formula, symmetry, functional, result
Rb2PuF6, P-3m1, r²SCAN+U, "electrons per atom (filled shells, Rb 4p) 6.0; band centre from the valence band top (filled shells, Rb 4p) -8.56 eV; electrons per atom (filled shells, Pu 6d) 1.2; band centre from the valence band top (filled shells, Pu 6d) -3.78 eV; electrons per atom (filled shells, Pu 5f) 4.7; band centre from the valence band top (filled shells, Pu 5f) -1.17 eV"
FeNi4Pt, C2/m, r²SCAN, "electrons per atom (filled shells, Fe 3d) 6.6; band centre from the Fermi level (filled shells, Fe 3d) -3.62 eV; electrons per atom (filled shells, Ni 3d) 8.8; band centre from the Fermi level (filled shells, Ni 3d) -2.20 eV; electrons per atom (filled shells, Pt 5d) 9.0; band centre from the Fermi level (filled shells, Pt 5d) -4.17 eV"
La3Pd2Pt7, R-3m, r²SCAN, "electrons per atom (filled shells, La 5d) 2.1; band centre from the Fermi level (filled shells, La 5d) -3.37 eV; electrons per atom (filled shells, La 4f) 0.2; band centre from the Fermi level (filled shells, La 4f) -2.53 eV; electrons per atom (filled shells, Pd 4d) 9.3; band centre from the Fermi level (filled shells, Pd 4d) -2.80 eV"
La2Ni7Al12, P-6, r²SCAN, "electrons per atom (filled shells, La 5d) 2.4; band centre from the Fermi level (filled shells, La 5d) -2.52 eV; electrons per atom (filled shells, La 4f) 0.2; band centre from the Fermi level (filled shells, La 4f) -1.76 eV; electrons per atom (filled shells, Ni 3d) 8.9; band centre from the Fermi level (filled shells, Ni 3d) -2.21 eV"
BaGeRuO5, C2/c, r²SCAN, "electrons per atom (filled shells, Ba 5p) 5.9; band centre from the valence band top (filled shells, Ba 5p) -11.39 eV; electrons per atom (filled shells, Ge 4s) 0.5; band centre from the valence band top (filled shells, Ge 4s) -8.49 eV; electrons per atom (filled shells, Ge 4p) 1.0; band centre from the valence band top (filled shells, Ge 4p) -5.37 eV"
Y8CoGa3, P63mc, r²SCAN, "electrons per atom (filled shells, Ga 4p) 2.6; band centre from the Fermi level (filled shells, Ga 4p) -1.75 eV"
Ca2VO4, P21/c, r²SCAN+U, "electrons per atom (filled shells, V 3d) 3.1; band centre from the valence band top (filled shells, V 3d) -4.30 eV; electrons per atom (filled shells, O 2p) 5.1; band centre from the valence band top (filled shells, O 2p) -4.33 eV"
Ba2LuUO6, Fm-3m, r²SCAN+U, "electrons per atom (filled shells, U 6d) 1.7; band centre from the valence band top (filled shells, U 6d) -4.03 eV; electrons per atom (filled shells, U 5f) 2.6; band centre from the valence band top (filled shells, U 5f) -1.68 eV; electrons per atom (filled shells, O 2p) 4.9; band centre from the valence band top (filled shells, O 2p) -3.00 eV"
NaLi2TlI4, I-42m, r²SCAN+rVV10, "electrons per atom (filled shells, Tl 6s) 2.0; band centre from the valence band top (filled shells, Tl 6s) -4.14 eV; electrons per atom (filled shells, Tl 6p) 0.9; electrons per atom (filled shells, I 5p) 5.6; band centre from the valence band top (filled shells, I 5p) -1.64 eV"
ScZnSn, P63/mmc, r²SCAN, "electrons per atom (filled shells, Sc 3d) 2.0; band centre from the Fermi level (filled shells, Sc 3d) -2.08 eV; electrons per atom (filled shells, Zn 3d) 9.9; band centre from the Fermi level (filled shells, Zn 3d) -8.09 eV; electrons per atom (filled shells, Sn 5s) 1.5; band centre from the Fermi level (filled shells, Sn 5s) -8.14 eV"
TiPd12In3, P4/mmm, r²SCAN, "electrons per atom (filled shells, In 5p) 1.9; band centre from the Fermi level (filled shells, In 5p) -3.62 eV"
NiCo3As3S5, R3, r²SCAN, "electrons per atom (filled shells, As 4p) 3.3; band centre from the Fermi level (filled shells, As 4p) -4.18 eV; electrons per atom (filled shells, S 3p) 4.4; band centre from the Fermi level (filled shells, S 3p) -5.03 eV"
C10H18O4Sn2, P-1, r²SCAN+rVV10, "electrons per atom (filled shells, C 2p) 3.0; band centre from the valence band top (filled shells, C 2p) -4.43 eV; electrons per atom (filled shells, O 2p) 4.7; band centre from the valence band top (filled shells, O 2p) -4.45 eV"
Ca(AsF3)(AsF6)2, P212121, r²SCAN, "electrons per atom (filled shells, As 4s) 0.9; band centre from the valence band top (filled shells, As 4s) -7.16 eV; electrons per atom (filled shells, As 4p) 1.0; band centre from the valence band top (filled shells, As 4p) -4.39 eV; electrons per atom (filled shells, F 2p) 5.6; band centre from the valence band top (filled shells, F 2p) -2.36 eV"
Ti6TaIn3, P21/m, r²SCAN, "electrons per atom (filled shells, Ti 3d) 2.9; band centre from the Fermi level (filled shells, Ti 3d) -1.27 eV; electrons per atom (filled shells, Ta 5d) 4.2; band centre from the Fermi level (filled shells, Ta 5d) -1.40 eV; electrons per atom (filled shells, In 5s) 1.2; band centre from the Fermi level (filled shells, In 5s) -6.15 eV"
LuNiGe2, Immm, r²SCAN, "electrons per atom (filled shells, Lu 5d) 2.3; band centre from the Fermi level (filled shells, Lu 5d) -3.42 eV; electrons per atom (filled shells, Lu 4f) 14; band centre from the Fermi level (filled shells, Lu 4f) -5.26 eV; electrons per atom (filled shells, Ni 3d) 8.9; band centre from the Fermi level (filled shells, Ni 3d) -2.56 eV"
NiScGaO4, Imma, r²SCAN+U, "electrons per atom (filled shells, Ga 4p) 0.7; band centre from the valence band top (filled shells, Ga 4p) -4.18 eV; electrons per atom (filled shells, O 2p) 5.0; band centre from the valence band top (filled shells, O 2p) -3.00 eV"
Na6Fe2(CO3)4(SO4), Fddd, r²SCAN+U, "electrons per atom (filled shells, Fe 3d) 6.2; band centre from the valence band top (filled shells, Fe 3d) -3.22 eV; electrons per atom (filled shells, C 2p) 1.4; band centre from the valence band top (filled shells, C 2p) -7.41 eV; electrons per atom (filled shells, S 3p) 1.2; band centre from the valence band top (filled shells, S 3p) -7.71 eV"
La6Ir3Ga, P21/m, r²SCAN, "electrons per atom (filled shells, La 5d) 2.1; band centre from the Fermi level (filled shells, La 5d) -2.20 eV; electrons per atom (filled shells, La 4f) 0.2; band centre from the Fermi level (filled shells, La 4f) -2.14 eV; electrons per atom (filled shells, Ir 5d) 8.0; band centre from the Fermi level (filled shells, Ir 5d) -2.70 eV"
Zr5Au3S, P63/mcm, r²SCAN, "electrons per atom (filled shells, Zr 4d) 3.1; band centre from the Fermi level (filled shells, Zr 4d) -2.17 eV; electrons per atom (filled shells, Au 5d) 9.5; band centre from the Fermi level (filled shells, Au 5d) -5.23 eV; electrons per atom (filled shells, S 3p) 4.4; band centre from the Fermi level (filled shells, S 3p) -5.86 eV"
LaMgGa2, Pnma, r²SCAN, "electrons per atom (filled shells, Ga 4p) 2.6; band centre from the Fermi level (filled shells, Ga 4p) -2.00 eV"
LaFe4Al8, I4/mmm, r²SCAN, "electrons per atom (filled shells, La 5d) 2.7; band centre from the Fermi level (filled shells, La 5d) -2.58 eV; electrons per atom (filled shells, La 4f) 0.2; band centre from the Fermi level (filled shells, La 4f) -1.63 eV; electrons per atom (filled shells, Fe 3d) 6.8; band centre from the Fermi level (filled shells, Fe 3d) -2.30 eV"
Sr6CaZr(BO3)6, R-3, r²SCAN, "electrons per atom (filled shells, Zr 4d) 1.8; band centre from the valence band top (filled shells, Zr 4d) -4.01 eV; electrons per atom (filled shells, B 2p) 1.0; band centre from the valence band top (filled shells, B 2p) -3.99 eV; electrons per atom (filled shells, O 2p) 5.1; band centre from the valence band top (filled shells, O 2p) -2.33 eV"
C11H8FN3O, Pc, r²SCAN+rVV10, "electrons per atom (filled shells, C 2p) 2.5; band centre from the valence band top (filled shells, C 2p) -5.20 eV; electrons per atom (filled shells, H 1s) 0.6; band centre from the valence band top (filled shells, H 1s) -6.22 eV; electrons per atom (filled shells, O 2p) 4.6; band centre from the valence band top (filled shells, O 2p) -3.44 eV"